HSE06 run on Ge3Sb6Se2STe9, sheet (remark: doubtful) finished: valence band maximum below the vacuum level = 5.09 eV
PBE+D3(BJ) run on trigonal Sn2GeSe6 (P-31m), sheet, 2 layers finished: valence band maximum below the vacuum level = 5.79 eV
PBE run on (11-20)-oriented trigonal PbAl2HfO6 surface (P-3m1), 5.2 Å film finished: valence band maximum below the vacuum level = 4.75 eV
HSE06@PBE run on (110)-oriented chalcopyrite lithium indium ditelluride surface, 6.9 Å film finished: valence band maximum below the vacuum level = 5.97 eV
r2SCAN run on (010)-oriented orthorhombic MgCdZn2O4 surface (Amm2), 7.9 Å film finished: valence band maximum below the vacuum level = 5.65 eV
PBE run on orthorhombic indium monoiodide (Cmcm), sheet, 3 layers finished: valence band maximum below the vacuum level = 4.62 eV
PBE+D3(BJ) run on rhombohedral ZnGeBr6 (R3), sheet, 1 layer finished: valence band maximum below the vacuum level = 6.90 eV
PBE+D4 run on (100)-oriented β-gallium sesquioxide surface (C2/m), 18.2 Å film finished: valence band maximum below the vacuum level = 7.03 eV